First-principles data

* slab model of the monoclinic HfO2 (-111) surface (P21/c, free-standing, 5 cation layers), adsorbate density 3 NH3/44 Å² on each face: r2SCAN+rVV10 (remark: not checked against measurements) average M–NH2 bond length for surface NH2 coordinated to 2 cations 2.26 Å, avg. NH2 Bader charge (at the surface, bound to 2 cations) -0.63 e, mean NH3–cation bond distance for surface NH3 with 1 cation neighbour 2.42 Å, mean net Bader charge of NH3 attached to 1 cation at the surface 0.04 e, mean bond distance from surface O to its 3 nearest-neighbor cations 2.11 Å, mean Bader charge of 3-coordinate oxygen at the surface -1.32 e
* slab model of the monoclinic ZrO2 (011) surface (P21/c, free-standing, 8 cation layers), adsorbate density 1 NH3/38 Å² on each face: r2SCAN+rVV10 (remark: not checked against measurements) average M–NH2 bond length for surface NH2 coordinated to 2 cations 2.32 Å, avg. NH2 Bader charge (at the surface, bound to 2 cations) -0.61 e, mean bond distance from surface O to its 3 nearest-neighbor cations 2.12 Å, mean Bader charge of 3-coordinate oxygen at the surface -1.32 e, mean OH–cation bond distance for surface OH with 1 cation neighbour 1.96 Å, mean net Bader charge of OH attached to 1 cation at the surface -0.67 e